DFT results

Cl8 Mn3 Ni1 [C222, orthorhombic]
functional: r²SCAN+U
heat of formation: -1.46 eV per atom

I4 Pu1 Sr1 [C2/m, monoclinic]
functional: r²SCAN+rVV10
heat of formation: -1.63 eV per atom

Pr2OSe2 [P21/c]
functional: r2SCAN
heat of formation: -2.73 eV per atom

alpha-Ti(HAsO<sub>4</sub>)<sub>2</sub>·H<sub>2</sub>O
functional: r²SCAN+rVV10
heat of formation: -1.63 eV per atom

HfZrSb [P4/nmm]
functional: r2SCAN
heat of formation: -0.64 eV per atom

Co1 Zn3 Zr1 [P2<sub>1</sub>/m, monoclinic]
functional: r2SCAN
heat of formation: -0.17 eV per atom

Ba8As3PI4 [R-3m]
functional: r²SCAN+rVV10
heat of formation: -1.74 eV per atom

Ag1 I3 O9 Pd1 [P-1, triclinic]
functional: r2SCAN
heat of formation: -0.30 eV per atom

Au2 La1 Mg2 Sn2 [R-3m, rhombohedral]
functional: r2SCAN
heat of formation: -0.61 eV per atom

F5 Sb1 Zn1 [Cc, monoclinic]
functional: r2SCAN
heat of formation: -2.45 eV per atom

Ca2 Ga7 Zn1 [P-4m2, tetragonal]
functional: r2SCAN
heat of formation: -0.43 eV per atom

Al1 Ge1 Hf1 [Cmcm, orthorhombic]
functional: r2SCAN
heat of formation: -0.46 eV per atom

Ba1 La7 Mg5 Nb3 O24 [Cm, monoclinic]
functional: r2SCAN
heat of formation: -3.37 eV per atom

Al1 Hf5 Ru4 [P4/mmm, tetragonal]
functional: r2SCAN
heat of formation: -0.72 eV per atom

Au4 Sc1 Y1 [P4/mmm, tetragonal]
functional: r2SCAN
heat of formation: -0.88 eV per atom

Pt1 Zn5 [C2/m, monoclinic]
functional: r2SCAN
heat of formation: -0.27 eV per atom